First-principles data

## ZnCd4SSe4 (Imm2, orthorhombic)
HSE06 results
remark: without LO-TO splitting
highest phonon wavenumber at q = 0 (without LO–TO splitting): 271 1/cm

## CaZrGe2O7 (C2, monoclinic)
LDA results
harmonic average of the effective mass of holes over crystal directions: 2.080 m_0

## calcium platinum bromide CaPtBr6 (R-3, rhombohedral)
PBEsol results
remark: without LO-TO splitting
highest phonon wavenumber at q = 0 (without LO–TO splitting): 225 1/cm

## Ba2Ga2Al2Se3S5 (P1, triclinic)
PBEsol results
speed of sound (longitudinal, polycrystalline): 3.793 km/s
polycrystalline transverse sound velocity: 2.131 km/s
Debye temperature from elastic constants: 238.0 K

## K2GeSnBi2 (P3m1)
HSE06 results
remark: doubtful: the gap is so narrow that the bands may be crossed or inverted
theoretical E_gap: 0.14 eV

## CaMgPO4F (C2/c, monoclinic), +3.38% [100]/[010] shear strain
r2SCAN results
lowest zone-center optical phonon frequency (negative if imaginary): 63.86 1/cm
mean high-frequency relative permittivity: 2.623
zero-frequency electronic refractive index (directional average): 1.619
lab value: unstrained CaMgPO4F (isokite, C2/c): refractive index = 1.594 (at 589 nm, monoclinic)

## cesium strontium phosphide CsSrP (P4/nmm, tetragonal)
LDA results
volume: 35.9 A^3/atom

## cesium strontium calcium arsenide Cs2SrCaAs2 (P-4m2, tetragonal)
r2SCAN results
volume: 39.3 A^3/atom

## InY4Zn2Al intermetallic (R-3m, rhombohedral)
PET-OMAD-S (machine-learned potential) results
lowest zone-center optical phonon frequency (negative if imaginary): 75.29 1/cm

## Cd3Cu intermetallic (Pmm2, orthorhombic)
PET-OMAD-S (machine-learned potential) results
volume: 17.8 A^3/atom

## NaCaLaBr6 (P3)
MACE-MPA-0 (machine-learned potential) results
volume: 28.8 A^3/atom

## ZrNi6Al intermetallic (P4/mmm, tetragonal)
r2SCAN results
electronic density of states near the Fermi level (within about 0.2 eV): 0.695 states/eV per atom